First-principles data

Crystal & Symmetry & Case & Theory & Remark & Result \\
\hline
BiBO$_{3}$ (bismuth orthoborate) & P2$_{1}$/c & (100) face, 12.4 Å film & MS-PBEl & - & ionization potential 5.7 eV \\
NiBiF$_{5}$ & C2/c & - & HSE06 & not the ground state & computed widest gap near the Fermi level 5.097 eV; computed gap between filled and empty levels 5.097 eV; largest spin moment on one atom 1.800 μB \\
Mg2CdZn2S5 & I-4m2 & - & HISS & - & computed widest gap near the Fermi level 3.934 eV; computed gap between filled and empty levels 3.934 eV \\
Sr$_{3}$MnN$_{3}$ & P6$_{3}$/m & - & HSEsol & - & largest spin moment on one atom 1.673 μB \\
LaPtGe$_{2}$ & Cmcm & (001) face, 4.4 Å film & r²SCAN+SOC & - & density of states within about 0.2 eV of the Fermi level 0.816 states/eV per atom \\
Ti$_{3}$Ni$_{4}$Ge$_{2}$SnSi & Imm2 & - & vdW-DF-cx & - & computed band gap 0.0 eV \\
PdAu2Zn5 & C2/m & In substituting for Pd, 1 in 4 & HSE06 & - & density of states within about 0.4 eV of the Fermi level 0.200 states/eV per atom \\
SrAg$_{2}$SiTe$_{3}$Se & P1 & - & PET-OMat-S (machine-learned potential) & - & volume 31 Å³ per atom \\
NaRhF6 & Fm-3m & (001) surface, 8.3 Å film & HSE06 & - & largest spin moment on one atom 1.176 μB \\
BaAgBi & P$\bar{6}$m2 & (11$\bar{2}$0) face, 12.2 Å film & N12-SX & - & density of states within about 0.2 eV of the Fermi level 0.070 states/eV per atom \\
MgZn$_{2}$WO$_{6}$ & R3 & Al dopant on a Zn site (3-fold site), 1 in 8 & r2SCAN & - & computed widest gap near the Fermi level 2.891 eV; computed gap between filled and empty levels 0.000 eV \\
Mg2Pd5Al & Pbam & (100) surface, 10.8 Å film & r2SCAN & - & work function 4.1 eV \\